Calculations on Mg3Zn2In (P4/mmm) with r2SCAN yield a CIELAB lightness L* of 90, a CIELAB a* of 1, a CIE b* of -4 and a C* of 4. With r2SCAN, we obtain for Sr3Cu11 (Immm) a CIELAB lightness L* of 82, a CIELAB a* of 1, a CIE b* of 6 and a C* of 6. With r2SCAN, we obtain for Ca3Pd7Al2 (R-3m) a CIELAB lightness L* of 81, a CIELAB a* of 2, a CIE b* of 5 and a C* of 5. Calculations on HfPdAgAl (F-43m) with r2SCAN yield a CIELAB lightness L* of 71, a CIELAB a* of 10, a CIE b* of 4 and a C* of 11. With r2SCAN, we obtain for HfV2Al4 (I4/mmm) a CIELAB lightness L* of 78, a CIELAB a* of -4, a CIE b* of 5 and a C* of 7. With r2SCAN, we obtain for SrMgZn2Ga2 (P-3m1) a CIELAB lightness L* of 81, a CIELAB a* of -1, a CIE b* of -4 and a C* of 4. With r2SCAN+rVV10, we obtain for Ba6Pt2Au (P-31m) a CIELAB lightness L* of 77, a CIELAB a* of -6, a CIE b* of 19 and a C* of 20. With r2SCAN, we obtain for MnRh5Al4 (P4/mmm) a CIELAB lightness L* of 76, a CIELAB a* of 2, a CIE b* of 5 and a C* of 5. With r2SCAN, we obtain for MgAu3In (P21/m) a CIELAB lightness L* of 89, a CIELAB a* of -1, a CIE b* of 5 and a C* of 5. Calculations on Ca2ScGaO (P4/mmm) with r2SCAN yield a CIELAB lightness L* of 76, a CIELAB a* of 1, a CIE b* of 8 and a C* of 8. Calculations on C1b MnNiSb with r2SCAN yield a CIELAB lightness L* of 69, a CIELAB a* of -2, a CIE b* of -6 and a C* of 6. With r2SCAN, we obtain for TaAu3 (Pmmn) a CIELAB lightness L* of 76, a CIELAB a* of 0.00, a CIE b* of 5 and a C* of 5.